Calculations on chlorine trapped by the aluminum vacancy in Ti$_2$AlN (space group #194) (Cl in 3-fold Ti coordination) with DFT-r2SCAN (remark: not checked against measurements) yield a binding energy of interstitial Cl to the vacancy (positive if they attract, without zero-point energy) of 3.72 eV and a binding energy of interstitial Cl to the vacancy (positive if they attract, with zero-point energy) of 3.73 eV. With DFT-HSE06, we obtain for the arsenic-carbon pair (As$_{\mathrm{B}}$–C$_{\mathrm{As}}$) in cubic boron arsenide (lowest-energy structure taken separately for each charge) (remark: not checked against measurements) a relaxation volume (charge -1, Fermi level at the valence band top) of 0.7 Å³, a relaxation volume (charge -1, Fermi level at the conduction band bottom) of 1.8 Å³, a slope of the formation energy with tensile biaxial strain in the (001) plane (charge -1, Fermi level at the valence band top) of -10 meV/%, a slope of the formation energy with tensile strain under uniaxial stress along [110] (charge -1, Fermi level at the valence band top, minimum over orientations) of -62 meV/% and a slope of the formation energy with tensile strain under uniaxial stress along [110] (charge -1, Fermi level at the valence band top, maximum over orientations) of 53 meV/%. Calculations on N substituting for O, with H added, near the a-Al$_2$O$_3$/a-InGaZnO$_4$ interface (a-InGaZnO$_4$ side of interface 2, d = 2.7 Å) with HISS (remark: one site in one model; a metastable level in HSE06; the passivant doesn't stay bonded at the defect; includes a wider rearrangement of the stack; an unsure charge correction; its depth differs with its charge; the same calculation in HSE06 missed its lab check) yield a transition level above valence band of amorphous InGaZnO4 (+4/+3) of 2.09 eV. With PBEsol ΔSCF on r²SCAN geometries, we obtain for vanadium (V, which isn't a vacancy) on B's site in BN (space group F-43m) (charge +2, atom: B with 4 N at 1.53 to 1.59 Å, 2.6 Å from the defect) (remark: such values missed their lab check, which had only other elements) a core-level B 1s binding-energy shift (relative to the perfect crystal) of 1.50 eV. With r²SCAN+rVV10, we obtain for a C atom (in a molecule with no bond to the surface; bonded to 3 C and Hf; one of 2 alike) of intact adsorbed Hf(MeCp)2Me(OMe) on α-cristobalite SiO$_2$(101) with OSiMe3 and OH coverages of 2.4 and 2.4 nm⁻² (surface coverage 0.61 nm⁻²) (remark: one of several forms of this termination) a shortest bond length C-C of 1.41 Å, a longest bond length C-C of 1.49 Å, a bond length C-Hf of 2.59 Å and a height above the adsorbate-free surface's top heavy atom of 0.9 Å. Calculations on an H atom (neighbours Zn at 1.78 Å (which has 4 O), In at 1.86 Å (4 O), In at 2.33 Å (5 O); nearest O at 2.43 and 2.45 Å) at an O vacancy with one H 2.9 Å away (charge -1; as H on metal; the missing O was bonded to 1 In and 3 Zn; the metals nearest to the vacant site are Zn at 1.5 Å, Zn at 1.6 Å, Zn at 1.9 Å, In at 2.7 Å and In at 2.9 Å) in amorphous indium-zinc oxide (1:2 In:Zn) with LAK on r²SCAN geometries (remark: such values missed their lab check, which had only other elements; a learned potential made the glass; metals trap two of the electrons, and in HSE06 such forms are almost never as stable as charge +1) yield a quadrupole coupling C_Q of ²H of -0.041 MHz and a field-gradient asymmetry η of 0.54. Calculations on diffusion of the interstitial N along the (101) twin boundary in C54 TiSi$_2$ (axes ordered a < b < c) with DFT-PBEsol (remark: not checked against measurements) yield a segregation energy from the same defect in bulk TiSi2 (negative if bound) of -0.57 eV. With harmonic transition-state theory on rev-vdW-DF2, we obtain for the reaction HN(CH3)2* → N(CH3)2* + H* on Al-terminated γ-TiAl(110) precovered with 17.5 Al per nm² (1.37 nm² cell) (remark: this method missed its lab check on clean surfaces' barriers) a log10 of the forward rate constant in s⁻¹ (200 °C) of 6.7, a log10 of the forward rate constant in s⁻¹ (300 °C) of 7.8, a log10 of the forward rate constant in s⁻¹ (400 °C) of 8.7, a log10 of the backward rate constant in s⁻¹ (300 °C, per site at unit coverages) of 3.6 and a log10 of the reaction probability per collision from the gas (300 °C) of -0.3. With ωB97M-V/SMD//B3LYP-D4, we obtain for the aqueous cleavage of the Si-H bond of SiH(OH)2-H by F⁻ (3 further explicit waters, etchant at 1 mol/L, associative path) (remark: this method missed its lab check; in ωB97M-V/SMD it lies below a neighboring minimum, so is no barrier from that side) a Gibbs energy of the third transition state relative to the separated reactants (H transfer, 25 °C) of 47.7 kJ/mol. With PBEsol on r²SCAN geometries, we obtain for germanium interstitial in amorphous Si$_4$O$_5$N$_2$ (averaged over the lowest-energy site in each cell) (remark: not checked against measurements; a learned potential made the glass) a transition level above valence band (+2/0) of 1.40 eV. With DFT-PBEsol, we obtain for a single Pt adatom at a close-packed step on vicinal Al(100) (remark: the same calculation in r2SCAN+rVV10 missed its lab check on barriers) a hopping barrier on the upper terrace of 0.035 eV, a hopping barrier along the step's foot of 0.779 eV, a barrier for descending the step by a hop, from its upper edge of 2.047 eV, a Ehrlich-Schwoebel barrier by a hop (descent saddle less terrace saddle) of 0.101 eV, a barrier for descending the step by exchange, from its upper edge of 0.338 eV and a Ehrlich-Schwoebel barrier by exchange (descent saddle less terrace saddle) of -1.608 eV. Calculations on the second TS of Si-N bond breaking in the Si₃N₄ model cluster SiF3-NHSi(OH)3 by F⁻ in aqueous solution (3 further explicit waters, etchant at 1 mol/L, associative path; at this point: Si-O forms) with B3LYP-D4/C-PCM yield a Si-N distance (bond to the leaving group) of 1.776 Å, a magnitude of the imaginary frequency of 89 cm-1, a Si-O distance (forming bond) of 2.580 Å and an angle between the forming bond and the bond to the leaving group of 82 degrees.